DFT results

[optB88-vdW] MgRh4Ge6 (magnesium rhodium germanide) (I-42m), neutral interstitial nitrogen (N_i), 33-atom cell: mean density of states in a window of roughly ±0.4 eV centred on E_F = 0.238 states/eV per atom
[PBEsol] PtZn3 (I4/mmm), (100) surface, 3.8 Å film: work function = 4.25 eV
[PBEsol] B2 CaPd: mean density of states in a window of roughly ±0.2 eV centred on E_F = 0.397 states/eV per atom
[PET-OMAD-S (machine-learned potential)] TiRhAs (titanium rhodium arsenide) (F-43m): arithmetic mean of the Voigt and Reuss shear moduli = 56.07 GPa, VRH-averaged elastic modulus E = 151.9 GPa, second-order elastic constant C11 = 225.7 GPa, second-order elastic constant C12 = 149.0 GPa, second-order elastic constant C44 = 72.34 GPa, Poisson's ratio (Voigt–Reuss–Hill average) = 0.355
[vdW-DF-cx] MgY2F8 (magnesium yttrium fluoride) (C2/m), (010) slab, 10.5 Å film: CBM depth below vacuum = 1.75 eV
[SevenNet-0 (machine-learned potential)] Na5InO4 (Pmmn), S substituting for O (site 1 of 2), 1 in 16: substitutional energy = 1.31 eV
[MACE-MPA-0 (machine-learned potential)] In2GaAlO6 (indium gallium aluminum oxide) (P1), neutral missing oxygen atom (VO) (next to 1 Al and 2 Ga), 30-atom cell, from the pure elements: E_form = 4.57 eV
[PET-OMat-S (machine-learned potential)] V5MoMn4 intermetallic (P4/mmm): V/N = 12.4 Å3/atom
[HSE06] Ge3Si6C (11-20) (R3m), 7.5 Å film (remark: doubtful): theoretical lowest direct bandgap = 0.272 eV
[PBEsol] Rb2GeClI2Br (Immm): transverse sound velocity v_t of the polycrystalline aggregate = 1.349 km s⁻¹, Debye temperature Θ_D from the average sound velocity = 135.5 K
[PBEsol] Ir3Rh, (111) film, about 9 Å thick (remark: doubtful): mean density of states in a window of roughly ±0.2 eV centred on E_F = 1.137 states/eV per atom
[rev-vdW-DF2] Cd4ZnTe5 (Cm), (010) surface, 4.5 Å film (remark: doubtful: it includes the strain energy of another functional's geometry): E_surf = 0.29 J m-2
[PBEsol] US2O9 (P-1), nitrogen dopant on an oxygen site (NO) (site 2 of 9), 2.78% N: lattice constant a = 6.603 Å, b lattice parameter = 6.875 Å, unit-cell edge length c = 8.106 Å, mean separation between the doped site and its nearest neighbour (NN) = 1.786 Å, per-atom volume change ΔV/V_0 = -0.112 %
[MACE-MPA-0 (machine-learned potential)] Pb4CdTe5 (lead cadmium telluride) (C2/m): arithmetic mean of the Voigt and Reuss shear moduli = 15.07 GPa, VRH-averaged elastic modulus E = 40.12 GPa, second-order elastic constant C11 = 56.52 GPa, second-order elastic constant C12 = 32.34 GPa, second-order elastic constant C13 = 30.18 GPa, second-order elastic constant C33 = 58.47 GPa
[PBEsol+D3(BJ)] GaAl2As3 (gallium aluminum arsenide) (Cmc2_1), (100) slab, 12.0 Å film: VBM depth below vacuum = 5.23 eV
[PBEsol] Cu3Au-type PtNi3 (311), 6.5 Å film: mean distance to the closest neighbouring atom = 2.431 Å, slab thickness between the outermost nuclei = 5.164 Å, separation of the closest pair of atoms = 2.376 Å
[LDA] Rh2NiAl (Fm-3m), (110) surface, 8.3 Å film: mean density of states in a window of roughly ±0.2 eV centred on E_F = 1.442 states/eV per atom, spin polarisation near the Fermi level = -16.87 %, largest local spin magnetic moment μ_spin = 0.598 Bohr magnetons
[HISS+SOC] Y5TiN6 (C2/m), (010) surface, 10.1 Å film (remark: doubtful: it includes the strain energy of another functional's geometry): E_surf = 1.90 J m-2
[HSE06] MgCdTe2 (magnesium cadmium telluride) (P1), mercury dopant on a cadmium site (HgCd) (site 1 of 2), 1 in 8: theoretical largest E_g near the Fermi energy = 2.175 eV, theoretical E_LUMO − E_HOMO = 2.175 eV
[SevenNet-0 (machine-learned potential)] MgHgS2 (magnesium mercury sulfide) (Pmc2_1): V/N = 25.1 Å3/atom
[SevenNet-l3i5+D3(BJ) (machine-learned potential)] LiAlP2S6, selenium dopant on a phosphorus site (SeP) in a sheet, 1 in 8: substitutional energy = 2.39 eV
[PBEsol] HfTi3C2N2 (P4/mmm): mean density of states in a window of roughly ±0.4 eV centred on E_F = 0.307 states/eV per atom
[r2SCAN] TiSi3C4 (P3m1), vanadium dopant on a titanium site (site 1 of 2), 25% V: total magnetic moment per cell = 1 Bohr magnetons, largest local spin magnetic moment μ_spin = 0.649 Bohr magnetons
[HSE06] L12 TiRh3 (111), 11.0 Å film: theoretical band gap = 0.00 eV [experimental value: bulk TiRh3 (Pm-3m): band gap = 0 eV (a metal, no gap)]